r2SCAN+D3(BJ) run on BaNaAuF6 (C2) (remark: doubtful) finished: effective mass of electrons = 9.08 m₀
PBEsol run on SrTiGe (P4/nmm), on the lattice of SrMnGe finished: magnetic moment = 0.23 Bohr magnetons per atom